compound  space group  functional  exfoliation energy [meV/Å²]  exfoliation energy [meV/atom]  layer states at Fermi level [per eV per atom]  layer work function [eV]
EuMn2O8  P-3m1  r2SCAN+rVV10  28.2  81  0.37  6.74